Simulation summary

RPBE on r2SCAN geometries gives the recoil ejection of HfS from the surface of rearranged form of bare monoclinic HfO2(001), then modified (O replaced by S: 8.5 per nm²) (kick along the outward normal to the group HfS as a whole with ligands that it shared with its neighbours, which has 2 Hf-O, 3 Hf-S and 1 S-Hf bonds to the surface and whose Hf lies 1.38 Å below the highest atom, 1.06 nm² cell at 0 K) (remark: not checked against measurements) an energy cost of removing a neutral HfS group with both fragment and surface held rigid of 12.36 eV.
r2SCAN meta-GGA gives the recoil ejection of AlCl from the surface of initially bare Al(111), then modified (added Cl: 3.6 per nm²) (kick along the outward normal to the group fragment of 1 Al and 1 Cl as a whole, which has 2 Al-Al and 2 Al-Cl bonds to the surface and whose Al lies 1.65 Å below the highest atom, 0.83 nm² cell at 0 K) (remark: this method missed its lab check on differences between elements' cohesive energies) a frozen-atom removal energy (to take neutral fragment of 1 Al and 1 Cl far away with every atom frozen) of 2.96 eV.
r2SCAN meta-GGA gives the recoil ejection of SiF from the surface of Si(100)-(2×1), with one F on each dimer atom (kick 50° from the outward normal at a random open azimuth to the group SiF as a whole, which has 3 Si-Si bonds to the surface and whose Si lies 1.51 Å below the highest atom, 1.18 nm² cell at 0 K) (remark: this method missed its lab check on differences between elements' cohesive energies) an energy cost of removing a neutral SiF group with both fragment and surface held rigid of 6.23 eV.
HSE06 on r2SCAN geometries gives the recoil ejection of AlF from the surface of rearranged form of amorphous Al2O3 with F, then modified (O replaced by 2 F: 0.9 per nm²) (outward normal kick, whole AlF moiety with shared ligands, anchored by 3 Al-O, 1 Al-F and 1 F-Al bonds, Al 3.95 Å below the highest atom, 1.11 nm² cell, 0 K) (remark: not checked against measurements; a learned potential made the glass) an energy cost of removing a neutral AlF group with both fragment and surface held rigid of 14.02 eV.
HSE06 on r2SCAN geometries gives the recoil ejection of Cl from the surface of OH-terminated a-InGaZnO4, reconstructed, then dosed with HCl at 0.9 nm⁻² (outermost Cl atom with 1 Cl-In bond to the surface, recoil along the outward surface normal, 1.16 nm² cell, 0 K) (remark: not checked against measurements; a learned potential made the glass) a frozen-geometry removal energy E_rem of neutral Cl of 4.22 eV.